When SrMg3Ir (space group Pm-3m) is calculated with r2SCAN, the plasma energy ħω_p is 4.75 eV, the rms electron group velocity at EF is 6.88 ×10⁵ m/s and the λ × ρ0 is 16.5 ×10⁻¹⁶ Ω m².